First-principles data

When Nb10PdPt [C2/m] is calculated with PET-OMAD-S (machine-learned potential), the bulk modulus is 171 GPa. We ran PBEsol on Ta2WMoCo8 [P3m1] and found that its lowest optical phonon at the zone centre (negative if imaginary) is 49.69 cm⁻¹.